With DFT-HSE06, we obtain for ordered Ti₀.₅Hf₀.₅N (space group R3̄m) a computed Eg of 0.0 eV. Calculations on Ag₂ZnGeSe₄ (space group I4̄2m) with BEEF-vdW yield a heat of formation of -0.3 eV atom⁻¹.